First-principles data

Crystal; Space group; Functional; Remark; Formation energy from the elements [eV atom⁻¹]
Cd3ZnS3Se; R3m, no. 160; PET-OMat-S+D3(BJ) (machine-learned potential); -; -0.68
Cd3ZnS2Se2; Cmm2, no. 35; PBEsol; -; -0.63
ZrSi2O6; C2, no. 5; AM05; doubtful: it includes the strain energy of another functional's geometry; -2.85
Mo2S2SeTe; P3m1, no. 156; PBE; doubtful: it includes the strain energy of another functional's geometry; -0.61